Simulation summary

rhombohedral Y$_{2}$Sc$_{2}$InN$_{5}$ [R3m] | PBEsol | cell volume per atom 12.7 Å^3/atom
trigonal TiSnS$_{4}$ [P$\bar{3}$m1], -1.6% biaxial strain in the (0001) plane | LDA | cell volume per atom 19.2 Å^3/atom